r2SCAN predicts that cubic Zr4MnRuO (zirconium manganese ruthenium oxide) (F-43m, no. 216) has a net magnetic moment μ of 0.00 μ_B/atom.
r2SCAN predicts that tetragonal Ti-Pt-Cu compound TiPtCu2 (P42/mnm, no. 136) has a net magnetic moment μ of 0.00 μ_B/atom.
r2SCAN gives trigonal Hf-Ta-W compound HfTaW2 (P3m1, no. 156) a net magnetic moment μ of 0.00 μ_B/atom.
r2SCAN gives orthorhombic O4 Si1 V2 (Fddd, no. 70) a net magnetic moment μ of 0.00 μ_B/atom.
r2SCAN+rVV10 predicts that monoclinic Zn2Sc2S5 (zinc scandium sulfide) (Cm, no. 8) has a net magnetic moment μ of 0.00 μ_B/atom.
r2SCAN gives tetragonal Ti3Si (titanium silicide) (P42/n, no. 86) a net magnetic moment μ of 0.00 μ_B/atom.
r2SCAN gives cubic Ni-Ir compound NiIr7 (Fm-3m, no. 225) a net magnetic moment μ of 0.32 μ_B/atom.
r2SCAN predicts that tetragonal Ac2CoN2 (actinium cobalt nitride) (I4/mmm, no. 139) has a net magnetic moment μ of 0.00 μ_B/atom.